W-decorated Σ11 (332)[1-10] STGB of FCC Cu, taking the place of copper atoms, 3.34 solute atoms per square nanometre / r²SCAN + Landauer transport (remark: this method missed its lab check on pure metals' clean boundaries; may not be converged) / change in specific resistance relative to the clean grain boundary: 0.393 fΩ m² / Sharvin-corrected specific resistance: 0.576 fΩ m² / mean electron reflectivity: 39.3 % / G/A (Landauer): 0.6819 ×10¹⁵ S/m²
Ni substituting for Al at the Σ7 (321)[-111] symmetric tilt grain boundary in CsCl-type RuAl, 1.0 solute atoms per nm² / r²SCAN + Landauer transport (remark: this method missed its lab check on pure metals' clean boundaries; may not be converged) / change in specific resistance relative to the clean grain boundary: 0.040 fΩ m² / Sharvin-corrected specific resistance: 1.16 fΩ m² / mean electron reflectivity: 61.4 % / G/A (Landauer): 0.5282 ×10¹⁵ S/m²